Au₂BaGeS₂Se₂ in C2; r²SCAN + SOC (remark: The undoped crystal's own electrons and holes change the coefficient by 10 μV/K or more up to 10¹⁸ per cm³ at 900 K, and the second set's often at heavier doping and lower temperature too. Those values hang on the gap, and on giving electrons and holes the same relaxation time. r2SCAN usually makes a gap too narrow. HSE06 gives these bands a gap of 1.38 eV); undoped Seebeck coefficient (best conducting, 600 K) 205 μV/K; undoped Seebeck coefficient (best conducting, 900 K) 157 μV/K; undoped Seebeck coefficient (second, 600 K) -97 μV/K; undoped Seebeck coefficient (second, 900 K) -60 μV/K; undoped Seebeck coefficient (third, 600 K) -594 μV/K; undoped Seebeck coefficient (third, 900 K) -410 μV/K